CrBr2 (space group P42/mnm, no. 136), (001) surface, 9.4 Å thick layer; vdW-DF2; work function: 5.25 eV
NiAu2, (001) film, thickness: approx. 13 Å; BEEF-vdW; work function: 5.10 eV
Mg2Pd2Ga3 (space group C2/m, no. 12), (001) surface, 12.4 Å thick layer; MS-PBEl; work function: 3.98 eV
Sc2ZrN3, (001) film, ≈10-Å-thick layer, film plane {110} in the underlying cubic frame, outermost Sc exchanged for Al; r2SCAN; work function: 4.48 eV
La6AlSb2 (space group P-62m, no. 189), (10-10) surface, 22.0 Å thick layer; optB88-vdW; work function: 2.89 eV
Y2Ni2Ga (space group Immm, no. 71), (100) surface, 8.3 Å thick layer; r2SCAN; work function: 3.53 eV
NiCu5 (space group Amm2, no. 38), (010) surface, 7.5 Å thick layer; vdW-DF2; work function: 4.80 eV
SrIrIn2 (space group Cmcm), (001) surface, 16.1 Å film; HSE06; work function: 3.62 eV
InBi2Te4 (space group R-3m, no. 166), sheet, number of layers: 2; r2SCAN+D4; work function: 4.74 eV
Zr2Ta2WC5 (space group C2/m, no. 12), (100) surface, 13.8 Å thick layer; PBEsol; work function: 4.32 eV
LaPd2Au (space group Pmma, no. 51), (001) surface, 6.8 Å thick layer; SOGGA; work function: 3.73 eV
Sc6CN2, (100) film, about 14 Å thick (on the ordered crystal's own axes); r2SCAN; work function: 2.67 eV
SrIrGaO6 (space group P312, no. 149), (11-20) surface, 7.7 Å thick layer; PBEsol; work function: 5.87 eV
Pt2Zn4AlSi (space group P-6m2, no. 187), (11-20) surface, 6.3 Å thick layer; BLYP; work function: 4.12 eV
NiHfAs2 (space group P4/nmm), (100) surface, 9.5 Å film; r2SCAN-L; work function: 4.42 eV
PtAuBi2 (space group R-3m, no. 166), (11-20) surface, 4.0 Å thick layer; r2SCAN; work function: 4.10 eV
Ge2SeTe, point defect Li_Ge (3-fold site) in a sheet, x_Li = 12.5%; PBEsol (remark: doubtful); work function: 4.43 eV
BaSr2RhO5 (space group Immm, no. 71), (010) surface, 5.9 Å thick layer; r2SCAN; work function: 3.43 eV
AuCu (space group R-3m, no. 166), (11-20) surface, 12.7 Å thick layer; r2SCAN+SOC; work function: 4.72 eV
RuNiSi, (001) film, about 10 Å thick (on the ordered crystal's own axes); PBEsol; work function: 4.80 eV
GeSeTe (space group P3m1, no. 156), sheet, number of layers: 3; rev-vdW-DF2 (remark: doubtful); work function: 5.28 eV
ScCoCuIn (space group F-43m), (110) surface, 4.4 Å film; HSE06 (remark: doubtful); work function: 3.52 eV
WFe3 (space group Pm-3m, no. 221), (111) surface, 6.2 Å thick layer; LDA (remark: doubtful); work function: 5.41 eV
TiTaNb2N4 (space group P4mm), (110) surface, 6.5 Å film; HSE06; work function: 2.63 eV
WRu2Zn (space group P4/mmm, no. 123), (110) surface, 6.5 Å thick layer; PBEsol; work function: 4.95 eV
Co2NiGa3 (space group P4/mmm, no. 123), (110) surface, 7.9 Å thick layer; HISS (remark: doubtful); work function: 4.50 eV
Mg3AgCu2 (space group P4/mmm, no. 123), (110) surface, 4.4 Å thick layer; HSE06; work function: 3.71 eV
Sc2RuZn4 (space group P4/nmm, no. 129), (100) surface, 13.4 Å thick layer; HISS; work function: 4.04 eV
NiAl5 (space group P4/mmm, no. 123), (110) surface, 9.9 Å thick layer; HSE06; work function: 4.38 eV
TiTe4, (110) film, about 14 Å thick; LDA; work function: 4.49 eV
CoTe2 (space group C2/m, no. 12), (110) surface, 10.0 Å thick layer; r2SCAN; work function: 4.90 eV
CaFeO2Cl (space group C2/m, no. 12), (100) surface, 9.4 Å thick layer; PBEsol (remark: not the ground state); work function: 5.01 eV